{"formula": "CuGa3As2Se2", "sg": "P-4m2", "case": "As on Se's site, in the growth that favours it most", "xc": "r2SCAN with HSE06 band edges", "remark": "further charges may be stable", "midgap formation energy [eV]": 0.54}
{"formula": "CdInPSe", "sg": "R3m", "case": "Y on Cd's site, in the growth that favours it most", "xc": "r2SCAN+rVV10 with HSE06 band edges", "midgap formation energy [eV]": 0.85}
{"formula": "Cu2CdGeTe2Se2", "sg": "C2, No. 5", "case": "Al_Ge defect, under the most favorable growth conditions for the defect", "xc": "r2SCAN+rVV10 with HSE06 band edges", "midgap formation energy [eV]": 0.56}
{"formula": "AgCuCdSiTe4", "sg": "I-4, No. 82", "case": "V_Te defect, under the most favorable growth conditions for the defect", "xc": "r2SCAN+rVV10 with HSE06 band edges", "midgap formation energy [eV]": 2.08}
{"formula": "Ca3BN3", "sg": "P4/mmm, No. 123", "case": "H_i defect, under the most favorable growth conditions for the defect", "xc": "r2SCAN with HSE06 band edges", "remark": "further charges may be stable", "midgap formation energy [eV]": 0.21}
{"formula": "Mg2Zn3SeS4", "sg": "I-4m2, No. 119", "case": "Al_Mg defect, under the most favorable growth conditions for the defect", "xc": "r2SCAN with HSE06 band edges", "midgap formation energy [eV]": -0.43}
{"formula": "Cu2CdSnTe2S2", "sg": "Fmm2", "case": "N on S's site, in the growth that favours it most", "xc": "r2SCAN+rVV10 with HSE06 band edges", "midgap formation energy [eV]": 2.73}
{"formula": "silver gallium germanium sulfide", "sg": "I-4, No. 82", "case": "H_i defect, under the most favorable growth conditions for the defect", "xc": "r2SCAN with HSE06 band edges", "midgap formation energy [eV]": 1.38}
{"formula": "thortveitite-type YPS", "case": "Al_Si defect, under the most favorable growth conditions for the defect", "xc": "r2SCAN with HSE06 band edges", "midgap formation energy [eV]": 0.22}
{"formula": "BaP10", "sg": "Cmc21, No. 36", "case": "V_P defect, 4a site at x = 0, y = 0.45, z = 0.94, growth conditions giving the lowest defect formation energy", "xc": "r2SCAN with HSE06 band edges", "remark": "further charges may be stable", "midgap formation energy [eV]": 0.91}
{"formula": "Cd3ZnS4", "sg": "P-43m, No. 215", "case": "Li_Cd defect, under the most favorable growth conditions for the defect", "xc": "r2SCAN with HSE06 band edges", "midgap formation energy [eV]": 0.34}
{"formula": "antifluorite disodium selenide", "case": "Pr_Na defect, under the most favorable growth conditions for the defect", "xc": "r2SCAN+rVV10 with HSE06 band edges", "remark": "further charges may be stable", "midgap formation energy [eV]": -0.27}